Simulation summary

formula & space group & case & theory & remark & ω$_{max}$(Γ) [1/cm] \\
\hline
WCrS2Se2 & P3m1 & -3% biaxial strain in the (0001) plane & PBE+D3(BJ) & without LO-TO splitting & 480 \\
tetragonal Pd$_{2}$SrAs$_{2}$ & I4/mmm & at p = 2 GPa & DFT (r2SCAN) & without LO-TO splitting & 214 \\
trigonal MoTiN$_{2}$ & P-3m1 & - & DFT (PBEsol) & without LO-TO splitting & 622 \\
Co4VZrSi4 & C2/m & - & PET-OMat-S (machine-learned potential) & without LO-TO splitting & 516 \\